{"compound": "paramelaconite (Cu4O3)", "system": "Cl_O center (site 1 of 2), 1 in 12", "method": "r2SCAN", "ΔE_sub [eV]": 2.60}
{"compound": "α-PbO2", "space_group": "Pbcn", "system": "F substituting for O, 1 in 16", "method": "r2SCAN+rVV10", "ΔE_sub [eV]": -2.02}